Computed values

## MnFe2Ni (I4/mmm)
HSE results
calculated bandgap energy: 0.0 eV

## Sc3RuGa2Zn3 (P-62m)
HSE results
calculated bandgap energy: 0.0 eV

## LaLuAl2O6 (P4/mmm)
GGA-PBEsol results
calculated bandgap energy: 3.2 eV

## Al4Te5S (Cm)
r²SCAN results
calculated bandgap energy: 1.9 eV